Simulation summary

Q: What does PBE give for PdCrO2 (C2/m) (-2.25% biaxial strain in the (010) plane, other dimensions held)?
A: The mean distance to the nearest neighbour is 1.957 Å, the shortest distance from Pd to its first shell of neighbours is 1.979 Å and the longest distance from Pd to its first shell of neighbours is 1.979 Å.

Q: What does PBEsol give for zinc-blende copper(I) bromide?
A: The mean electron mass is 0.11 m_e.
Experimentally, CuBr (F-43m) has an electron mass of 0.21 m_e (zinc blende).

Q: What does PBEsol give for rhombohedral NbTiSe4 (R-3m)?
A: The energy of formation is -0.64 eV/atom.

Task: estimate the PBEsol result for rhombohedral TaSi4C5 (R3m) (remark: doubtful: it includes the strain energy of another functional's geometry).
Answer: energy of formation -0.09 eV/atom

Q: What does LDA give for rhombohedral Ti5CN4 (R-3m) (fixed Hf5CN4 cell)?
A: The density of states within about 0.2 eV of the Fermi level is 0.496 states/eV per atom.

Q: What does PBEsol give for orthorhombic ordered Sc0.8In0.2N (Immm)?
A: The volume is 11.4 Å³/atom.

Task: estimate the PBE result for paraelectric lithium niobate (R-3c) (pressure: 10 GPa).
Answer: mean electron mass 0.59 m_e

Q: What does GFN1-xTB (tight binding) give for tetragonal ordered Sn0.2Si0.3Ge0.5 (I-4m2) (-2.4% axial strain in the [110] direction)?
A: The volume is 24.7 Å³/atom.

Q: What does PBEsol give for cubic manganese mononitride (MnN) (Fm-3m)?
A: The density is 6.873 g/cm³, the mean distance to the nearest neighbour is 2.027 Å, the lattice constant a is 4.054 Å and the shortest distance from Mn to another atom is 2.027 Å.

Q: What does rigid-ion Morse (force field) give for trigonal ZnMg2O3 (P-3m1) (under uniaxial strain of -1.5% in the [0001] direction, other dimensions fixed)?
A: The energy relative to the unstrained cell is 2.159 meV/atom and the uniaxial stress, positive in tension is -4.958 GPa.

Task: estimate the PBEsol result for trigonal ordered In0.5Sc0.5N (P3m1).
Answer: shear modulus (Hill average) 47.06 GPa, Young's modulus (Hill average) 126.9 GPa, elastic constant C11 224.9 GPa, elastic constant C12 124.2 GPa and elastic constant C13 106.6 GPa

Task: estimate the CHGNet 0.3.0 (machine-learned potential) result for GeSn (Fm-3m).
Answer: volume 25.3 Å³/atom